Computed values

## am-InGaZnO$_4$, Zn atom (bonded to 4 O; 3.82 Å from the defect) at interstitial H (charge -1; as a hydroxyl; nearest metals Zn at 2.3 Å, Zn at 2.5 Å, Ga at 2.6 Å, Zn at 2.6 Å and Ga at 2.7 Å)
r2SCAN results
remark: such values missed their lab check; a learned potential made the glass; metals trap two of the electrons, and in HSE06 such forms are almost never as stable as charge +1
⁶⁷Zn quadrupole coupling C_Q (eQV_zz/h): 22.3 MHz
electric field gradient asymmetry parameter: 0.69